Task: estimate the DFT-r2SCAN result for the (001) facet of Cu5Sn4 (C2/m) (slab: large).
Answer: H adsorption energy (r2SCAN) 0.02 eV, CO adsorption energy (r2SCAN) -0.63 eV and r²SCAN adsorption energy difference ΔE_H − ΔE_CO 0.65 eV

Task: estimate the DFT-r2SCAN result for the (0001) facet of Zr8O3N6 (R-3m) (slab: large).
Answer: H adsorption energy (r2SCAN) 1.09 eV

Task: estimate the DFT-r2SCAN result for the (100) facet of Cu6TaO8 (I422).
Answer: H adsorption energy (r2SCAN) -0.92 eV

Task: estimate the DFT-r2SCAN result for the (116) surface of Ca2MgPt7P3 (I-4m2).
Answer: H adsorption energy (r2SCAN) -0.72 eV, CO adsorption energy (r2SCAN) -1.96 eV and r²SCAN adsorption energy difference ΔE_H − ΔE_CO 1.23 eV

Q: What does DFT-r2SCAN give for the (010) facet of CuSiAsTe (Pmn2_1) (slab: large)?
A: The H adsorption energy (r2SCAN) is 0.51 eV.

Q: What does DFT-r2SCAN give for CuPd7S8 (P2/m) (remark: −0.47 eV and −0.19 eV on other faces)?
A: The H adsorption energy (r2SCAN) is -0.63 eV.

Task: estimate the DFT-r2SCAN result for Ni7Ga4Si3 (R3) (slab: large).
Answer: H adsorption energy (r2SCAN) -0.02 eV, S adsorption energy (r2SCAN) -1.26 eV and r2SCAN adsorption energy of H relative to that of S 1.23 eV

Q: What does DFT-r2SCAN give for the (011) facet of Co8Ge3As5 (Pm) (slab: large)?
A: The H adsorption energy (r2SCAN) is -0.45 eV, the S adsorption energy (r2SCAN) is -1.26 eV and the r2SCAN adsorption energy of H relative to that of S is 0.80 eV.